formula & space group & functional & remark & E$_{form}$ [eV/atom] \\
\hline
InGa$_4$P$_4$Sb & Cm, No. 8 & optPBE-vdW & doubtful: it includes the strain energy of another functional's geometry & -0.29 \\
Pt$_5$Au & P4/mmm, No. 123 & r2SCAN+SOC & doubtful: it includes the strain energy of another functional's geometry & 0.03 \\
RuCo$_3$Cu$_4$Au & Imm2, No. 44 & HSE06 hybrid DFT & doubtful: it includes the strain energy of another functional's geometry & 0.09 \\
Au$_2$Ag$_4$In$_3$Sn & Amm2, No. 38 & PET-OMat-S (machine-learned potential) & - & -0.03 \\
Ga6Te2Se3S & Cm & rev-vdW-DF2 & - & -0.49 \\
Y$_2$PdCuAl$_4$ & Amm2, No. 38 & optPBE-vdW & doubtful: it includes the strain energy of another functional's geometry & -0.65 \\
NaBGeO4 & I-4 & vdW-DF-cx & doubtful: it includes the strain energy of another functional's geometry & -2.09 \\
Ag$_7$InSn$_2$ & C2/m, No. 12 & vdW-DF-cx & doubtful: it includes the strain energy of another functional's geometry & -0.02 \\
GdNi$_3$PdIn & R3m, No. 160 & r2SCAN meta-GGA & - & -0.42 \\
MgAl2Se2Te2 & C2 & r2SCAN meta-GGA & - & -0.93 \\
Sc$_7$InN$_8$ & P4/mmm, No. 123 & BEEF-vdW & doubtful: it includes the strain energy of another functional's geometry & -1.60 \\
Au3SnSb2 & I4/mmm & vdW-DF2 & doubtful: it includes the strain energy of another functional's geometry & 0.03 \\
As$_4$Se$_3$O$_4$ & Amm2, No. 38 & r2SCAN meta-GGA & doubtful & -0.39 \\
CaPtSi & P213 & SevenNet-0 (machine-learned potential) & - & -0.98 \\
TiCoAl$_2$ & R-3m, No. 166 & r2SCAN meta-GGA & - & -0.16 \\
Li$_2$HfZr$_3$N$_6$ & Cm, No. 8 & RPA@r2SCAN & - & -1.56 \\
SrCa$_5$O$_6$ & C2/m, No. 12 & MACE-MPA-0 (machine-learned potential) & - & -3.04 \\
LiMgPtSb & F-43m, No. 216 & rMS-RPBEl & doubtful: it includes the strain energy of another functional's geometry & -0.64 \\
YZn$_2$Ga$_2$ & I4/mmm, No. 139 & optB88-vdW & doubtful: it includes the strain energy of another functional's geometry & -0.40 \\
Zn$_5$Se$_3$Te$_2$ & R3m, No. 160 & vdW-DF & doubtful: it includes the strain energy of another functional's geometry & -0.58 \\
Zn$_4$Sb$_3$PI$_4$ & Cm, No. 8 & PBEsol+D3 & - & -0.38 \\
Ba$_5$Mg$_4$Ga & P4/mmm, No. 123 & SG4 & doubtful: it includes the strain energy of another functional's geometry & -0.10 \\
Ni$_5$Pd$_3$Cu$_4$Sn$_4$ & Pmmm, No. 47 & DFT-LDA & doubtful: it includes the strain energy of another functional's geometry & -0.14 \\
La$_2$Cu$_2$O$_5$ & Pbam, No. 55 & r2SCAN meta-GGA & - & -2.37 \\
Sc$_2$Zn$_2$Al & P4/mbm, No. 127 & DFT (PBEsol) & - & -0.40 \\
Ti$_4$Mn$_4$Co$_4$Sn$_3$Ge & P-43m, No. 215 & r2SCAN+rVV10 & - & -0.23 \\
ZrNiGe & Pnma, No. 62 & DFT (PBEsol) & - & -0.86 \\
Ti$_5$In$_4$Al & P4/mmm, No. 123 & HSE06 hybrid DFT & doubtful: it includes the strain energy of another functional's geometry & -0.27 \\
V$_2$FeNi$_3$Zn$_6$ & I4mm, No. 107 & SevenNet-l3i5 (machine-learned potential) & - & -0.10 \\
In2SbBi & I-42d & MACE-MPA-0 (machine-learned potential) & - & -0.05 \\
Pd$_5$Te & C2/m, No. 12 & HSE06 hybrid DFT & doubtful: it includes the strain energy of another functional's geometry & -0.39 \\
Cu$_2$HgSiTe$_3$S & Cm, No. 8 & vdW-DF2 & - & -0.15 \\